CGeTi2 MAX phase; PBEsol; density of states within about 0.2 eV of the Fermi energy: 0.390 states/eV per atom
Ti2Zn2C in R-3m; BLYP; calculated band-gap energy: 0.00 eV
hexagonal AgAuI2 in P6_3/mmc; PBEsol; elastic modulus C11: 26.36 GPa; elastic modulus C12: 16.84 GPa; elastic modulus C13: 29.10 GPa; elastic modulus C33: 111.2 GPa; elastic modulus C44: 0.06 GPa
tetragonal Au5In in P4/mmm; HSE06; calculated band-gap energy: 0.00 eV
trigonal Al2Pt3RhY2 in P3m1; PBEsol; B0: 139 GPa
rhombohedral Al3CuGaInO8 in R3m; PBEsol; volume: 10.2 Å^3/atom
NiB2 in Pmmn; PBEsol; lowest q = 0 optical phonon frequency ν_opt (minus sign if imaginary): 162.6 cm⁻¹
tetragonal Ag2CuTe4V in P-42m; B1WC; calculated lowest direct band-gap energy E_dir: 1.530 eV
orthorhombic MgS2TeZn2 in Imm2; PBEsol (remark: doubtful); mean clamped-ion dielectric constant: 6.293; lattice thermal conductivity at 300 K, averaged over x, y and z: 8.078 W/m·K; average κL at 300 K (isotopically pure): 8.382 W/m·K; n∞ (orientational average): 2.509
orthorhombic As4BaCr2Cu2Sr in C222; r²SCAN; volume: 21.3 Å^3/atom
orthorhombic CCl2F2 (dichlorodifluoromethane) in Fdd2; HLE17; calculated band-gap energy: 6.05 eV
FeB2 in Pnma, at 10 GPa; PBEsol; lowest q = 0 optical phonon frequency ν_opt (minus sign if imaginary): 265.6 cm⁻¹; lattice thermal conductivity at 300 K, averaged over x, y and z: 64.19 W/m·K; average κL at 300 K (isotopically pure): 67.10 W/m·K
monoclinic AlC3Cr6Ga2 in C2/m; PBEsol+DMFT; maximum long-time d-shell magnetic moment in the paramagnetic phase: 0.500 Bohr magnetons; maximum equal-time d-shell moment: 1.971 Bohr magnetons; m*/m_band: 1.439
trigonal GaInSb2 in P3m1; PET-MAD-S 1.6 (machine-learned potential); volume: 32.0 Å^3/atom
monoclinic As2Cd2PSbSi2 in C2, [010] axis strained uniaxially by +2%; HSE06; calculated band-gap energy: 1.20 eV
monoclinic CaCd2Cs2Se4 in C2/m, biaxially strained by -2% in the (010) plane; PBEsol; volume: 30.1 Å^3/atom